DFT results

Calculations on the reaction SnH4(g) → SnH3* + H* (dissociative adsorption; SnH3 goes to the Ge atom and H to the Sn atom) at neighbouring atoms of two dimers in one row (bare Ge and bare Sn) on bare Ge(001)-2×1 surface (2.56 nm² supercell) with RPBE//r2SCAN+rVV10 (remark: r2SCAN+rVV10 missed its lab check on barriers; a barrierless path may exist; a lower path may exist; may be too high, as neighbouring dimers tilt alike at a saddle) yield an activation barrier (from the adsorbed state) of 0.98 eV, a transition-state energy (relative to the separated reactants) of 0.97 eV and a reverse barrier of 0.22 eV.

Calculations on anatase TiO$_2$ (101) (bulk I41/amd, free-standing slab, 6 cation layers) (2×1 surface cell, unpassivated surfaces, 2 Sc_Ti and 1 V_O per 39 Å² supercell, dopants in the first (outermost) cation layer) with r2SCAN+rVV10 (remark: not checked against measurements) yield a mean change on doping in the bond vectors of cation layer 1 (counted from the face near the dopants) of 0.44 Å, a mean change on doping in the bond vectors of cation layer 2 (counted from the face near the dopants) of 0.14 Å, a mean change on doping in the bond vectors of cation layer 3 (counted from the face near the dopants) of 0.06 Å, a mean change on doping in the bond vectors of cation layer 4 (counted from the face near the dopants) of 0.03 Å, a mean change on doping in the bond vectors of cation layer 5 (counted from the face near the dopants) of 0.01 Å and a mean change on doping in the bond vectors of cation layer 6 (counted from the face near the dopants) of 0.01 Å.

With transition-state theory on PBEsol with r2SCAN+rVV10's prefactor, we obtain for a single Si adatom on Ta(100) (remark: the same calculation in r2SCAN+rVV10 missed its lab check on barriers; the prefactor is assumed, and may be tenfold off) a rate per path of exchange with a surface atom (25 °C) of 1.3e-28 s⁻¹, a rate per path of exchange with a surface atom (100 °C) of 2.1e-20 s⁻¹, a rate per path of exchange with a surface atom (250 °C) of 4.6e-11 s⁻¹ and a rate per path of exchange with a surface atom (400 °C) of 7e-06 s⁻¹.

With ωB97M-V with measured sublimation enthalpies, we obtain for the reaction Co(CH2CHCH2)(CO)3(g) + 1/2 CH3OH(g) → Co(s) + 3/2 CH2CCH2(g) + 3/2 CO2(g) + 1/2 HCHO(g) (remark: this method missed its lab check) a reaction enthalpy at 298 K of 0.07 eV.

With HSE06 on r2SCAN geometries, we obtain for a Zn atom (bonded to 4 O at 1.96 to 2.05 Å) in amorphous In-Ga-Zn oxide (In:Ga:Zn = 2:1:2) (defect-free, quenched sample 7) (remark: such values missed their lab check; a learned potential made the glass) a quadrupole coupling C_Q of ⁶⁷Zn of -16.6 MHz.

With r2SCAN, we obtain for the Be–P complex (Be$_\text{i}$–P$_\text{N}$) in wurtzite GaN (charge +2, Cs symmetry, local vibrational mode: the 3rd highest of 6, mostly of atoms other than the defect's Be, in a phonon gap) (remark: its lab check passed, but had no case like this) a harmonic wavenumber of 505 cm-1.

With rev-vdW-DF2, we obtain for outward hopping of atomic sulfur at Si-terminated tetragonal MoSi$_2$(112) (absorbed S (up to 2.15 Å deep) to adsorbed, each in its lowest-energy site, 1.2 atoms/nm²) (remark: not checked against measurements; metastable, as a structure with a displaced host atom lies over 1 eV lower; the saddle leads to a state with a displaced host atom; not the effective barrier, as the route passes a lower minimum that would trap the atom) an energy of the saddle point relative to the starting site (without zero-point energy) of 0.23 eV.

Calculations on the band of the Si-O stretch of OH bonded to Hf and Si (mixed with the torsion of OH bonded to Si; 2 modes per cell) at the reacting site before the step Hf-O-H* + SiH3(NiPr2) → Hf-O-SiH3* + HNiPr2 (earlier: HfCl4 binds at O-H and loses Cl as HCl, then H2O replaces the grafted group's Cl with OH, releasing HCl (three times)) on α-cristobalite SiO$_2$(101) surface with 4.9 single silanol groups per nm² (1.6 nm² surface cell) with r2SCAN+rVV10 yield a mean length of the stretching bonds of 1.668 Å, a Cartesian force constant between the bond's two atoms (along the bond) of 19.9 eV/Å² and a share of the named motion in the band of 48 %.